BCsSe3 (space group P21/c, #14), under uniaxial strain of -3% in the [010] direction / PBEsol (remark: doubtful: the differences between the cells may be largely numerical noise or rounding) / mean electron mass: 1.12 electron masses
Pb4S5Sb2Te2 (space group R-3m, #166) / rev-vdW-DF2 (remark: doubtful: the gap is so narrow that the bands may be inverted) / mean electron mass: 0.09 electron masses
HfO6Sr2Zr (space group P4/mbm, #127) / PBE / mean electron mass: 0.67 electron masses
GaInSTe (space group Pmn21, #31), under uniaxial strain of -3% in the [100] direction / PBEsol (remark: doubtful) / mean electron mass: 0.28 electron masses
HfO6PbSr2 (space group Pmm2, #25) / SCAN / mean electron mass: 0.26 electron masses
indium(II) sulfide (InS) (space group C2/m, #12), (001) plane strained biaxially by +1%, remaining dimensions unchanged / rev-vdW-DF2 / mean electron mass: 0.27 electron masses [experimental value: unstrained InS (orthorhombic, Pnnm): electron mass 0.4 m_e]
diniobium pentoxide (Nb2O5) (space group P2/m, #10), under uniaxial strain of -2% in the [010] direction / r2SCAN / mean electron mass: 0.88 electron masses [experimental value: unstrained Nb2O5 (phase not stated): electron mass 3 m_e (density-of-states)]
β-N2SZr2, under uniaxial strain of +3% in the [1-100] direction / r2SCAN / mean electron mass: 0.44 electron masses
6H-ZnSe (space group P63mc) / r2SCAN / mean electron mass: 0.13 electron masses [experimental value: ZnSe (F-43m): electron mass 0.16 m_e (zone-centre band edge, estimated for 0 K)]
yttrium orthoniobate (YNbO4) (space group P21, #4), (001) plane strained biaxially by -3%, remaining dimensions unchanged / r2SCAN / mean electron mass: 1.32 electron masses
Sn4Se3S5 (space group Cm) / r2SCAN+rVV10 / mean electron mass: 0.52 electron masses
MgGeAs2 (space group I-42d) / WC / mean electron mass: 0.05 electron masses
HgS5Zn4 (space group R3m, #160), [0001]–[11-20] shear strain: +1.2% / PBE (remark: doubtful) / mean electron mass: 0.14 electron masses
Na2NbO6Ta (space group Fm-3m, #225) / SCAN / mean electron mass: 0.43 electron masses
WMoS3Se (space group R3m), -3% biaxial strain in the (0001) plane / rev-vdW-DF2 / mean electron mass: 0.50 electron masses
HfS8Sn2Zr (space group Pm, #6), +1% (001) biaxial strain / PBE+D3(BJ) / mean electron mass: 0.78 electron masses
Bi3SbS3Te3, sheet / PBE / mean electron mass: 0.11 electron masses
Sc3AlN4 (space group R-3m), -1.5% uniaxial strain along [11-20], other dimensions held / LAK (remark: doubtful) / mean electron mass: 0.33 electron masses
C7PbSi6 (space group I-4m2, #119) / PBE / mean electron mass: 0.33 electron masses
InB2P3 (space group R3), +2% biaxial strain in the (11-20) plane / PBE+D3 / mean electron mass: 0.40 electron masses
KNaO6Ta2 (space group P4/mmm, #123) / PW91 (remark: doubtful) / mean electron mass: 0.41 electron masses
HfO8Zr3 (space group I-42m, #121), under uniaxial strain of +1.5% in the [001] direction / PBE / mean electron mass: 0.88 electron masses
Ca2TiSnO6 (space group R3m) / PBEsol (remark: doubtful) / mean electron mass: 1.70 electron masses
AgAlSSe (space group Cc) / PBE / mean electron mass: 0.17 electron masses